[DFT (PBEsol)] NaMgBN2 [I-4m2], -0.75% [001] uniaxial strain: E_strain = 0.186 meV per atom, uniaxial normal stress (compression negative) = -0.532 GPa
[PET-OMat-S (machine-learned potential)] SrAl2C2 [P-3m1], -0.5% biaxial strain in the (0001) plane: E_strain = 0.660 meV per atom, avg. in-plane stress (+ = tension) = -1.491 GPa
[r2SCAN meta-GGA] PbSnSeS [Pmm2], +3% (100) biaxial strain, out-of-plane dimension fixed: E_strain = 13.49 meV per atom, avg. in-plane stress (+ = tension) = 2.330 GPa
[SevenNet-0 (machine-learned potential)] rutile VO2 [P42/mnm], -0.75% biaxial strain in the (110) plane: E_strain = 2.637 meV per atom, avg. in-plane stress (+ = tension) = -2.995 GPa